bare W(110) versus amorphous Si$_{3}$N$_{4}$ with surface densities of 4.3 nm⁻² NH$_{2}$ and 4.3 nm⁻² NH, initial uptake of HfCl4 after the inhibitor benzenethiol (100 Pa; a layer with a one-molecule gap in each cell wherever it stays), precursor pressure of 10 Pa | transition-state theory on rev-vdW-DF2//r2SCAN+rVV10 (no better than guessing on published processes) (remark: this method missed its lab check on sticking probabilities; first steps on ideal surfaces, not a film's selectivity; one patch of a glass that a learned potential made; the slab has a lower form; this approach missed its lab check on selectivity; uptake on Si3N4 may be too high; uptake on W(110) may be too high) | log10 of the relative uptake rate on W(110) versus Si$_{3}$N$_{4}$ at 150 °C: 0.0 | log10 of the relative uptake rate on W(110) versus Si$_{3}$N$_{4}$ at 250 °C: 0.0 | log10 of the relative uptake rate on W(110) versus Si$_{3}$N$_{4}$ at 350 °C: 0.0